crystal; case; functional; remark; optical effective mass of the holes [m_e]; unscreened plasma energy [eV]
Se-site-doped 2H-WSe₂ (P63/mmc) with an atomic ratio P/(Se + P) of 2.08% (6.7×10²⁰ cm⁻³); layered bulk, periodic dopants (q = 0), undoped r2SCAN+rVV10 cell, w/o SOC; HSE06 on r²SCAN+rVV10 geometries; "this method missed its lab check; the sampled k-points may miss some valleys"; 0.799; 1.08
Mo-site-doped 2H-MoSe₂ (P63/mmc) with an atomic ratio V/(Mo + V) of 4.17% (6.7×10²⁰ cm⁻³); layered bulk, periodic dopants (q = 0), undoped r2SCAN+rVV10 cell, w/o SOC; r²SCAN on r²SCAN+rVV10 geometries; "the same calculation in HSE06 missed its lab check; the sampled k-points may miss some valleys"; 1.10; 0.919
AlAs (F-43m) with a substitutional beryllium concentration of 1.4×10²¹ cm⁻³ (6.25% of the aluminum sublattice); periodic neutral impurities, r2SCAN lattice of the undoped host, spin-orbit coupling neglected; TASK on r²SCAN geometries; the same calculation in HSE06 missed its lab check; 0.568; 1.82
crystalline InAlP₂ (P-4m2) with 6.8×10²⁰ cm⁻³ of Zn impurities at 6.25% Al-site occupancy; ordered alloy, periodic dopants in charge state q = 0, undoped lattice parameters from r2SCAN, w/o SOC; LAK on r²SCAN geometries; the same calculation in HSE06 missed its lab check; 0.731; 1.13